When the orthorhombic BiCuS2 (100)/trigonal AgScSe2 (10-14) heterojunction, lattice match 2 is calculated with r2SCAN+rVV10 with HSE06 band edges, the VBO (BiCuS2 − AgScSe2) is -0.331 eV and the CBO (BiCuS2 − AgScSe2) is -0.480 eV. When WSTe/SnSb2Te4 bilayer is calculated with r2SCAN+rVV10 with HSE06 band edges (remark: this method failed a lab check: barrier for holes), the VBO (SnSb2Te4 − WSTe) is -0.285 eV. When Fm-3m YH2(111) on P-3m1 La2O2S(0001), fit 3 is calculated with r2SCAN+rVV10 (remark: this method failed a lab check: work of separation), the W_sep is 0.802 J/m². We ran r2SCAN+rVV10 on VZn2 [I4/mmm] and found that its W_adh with MgO(001) (DFT, r²SCAN+rVV10) is 0.58 J/m², its interfacial energy with MgO(001) (r2SCAN+rVV10) is 2.26 J/m² and its wetting ratio W_ad/2γ with MgO(001) (r²SCAN+rVV10) is 0.18. When WTeSe on MoSeS is calculated with r2SCAN+rVV10, the interlayer binding energy is 17.6 meV Å⁻², the d_int is 3.43 Å and the interfacial dipole is -0.0723 eV. We ran r2SCAN+rVV10 on the Cu (111)/TaN-terminated Ta2N (−12−11) interface and found that its W_sep is 3.39 J/m², its work of adhesion (capped at twice the metal surface energy) is 3.39 J/m², its wetting angle is 33.9 degrees and its metal–substrate distance is 2.12 Å. When P63/mmc WS2(0001) on Fd-3m Si(100), fit 4 is calculated with r2SCAN+rVV10 with HSE06 band edges, the VBO (WS2 − Si) is -0.197 eV and the CBO (WS2 − Si) is 0.191 eV. We ran r2SCAN+rVV10 with HSE06 band edges on a trigonal SiTe2 (10-10) contact on orthorhombic BaB2Se6 (001) (remark: this method failed a lab check: a barrier's change between two metals on one substrate) and found that its n-type Schottky barrier height is 1.54 eV and its p-type Schottky barrier height is 1.05 eV. We ran r2SCAN+rVV10 on Fm-3m Al(100) on P4/mbm KAlF4(001) and found that its d_min (film–substrate) is 3.53 Å and its interfacial dipole is 0.304 eV. When two-layer MoS2 (3R polytype) is calculated with r2SCAN+rVV10, the normal stiffness is 68.2 GPa/nm, the interlayer sliding stiffness is 24.2 GPa/nm and the vertical gap between the layers' outermost atomic centres is 3.11 Å. We ran r2SCAN with HSE06 band edges on Ru3Y on amorphous ZrO2 (remark: a learned potential made the glass; doubtful) and found that its p-type Schottky barrier height is 4.12 eV. When a hexagonal BN (0001)/hexagonal Si3N4 (10-10) junction is calculated with r2SCAN+rVV10, the W_sep is 0.556 J/m², the d_min (film–substrate) is 2.00 Å and the interfacial dipole is -1.70 eV.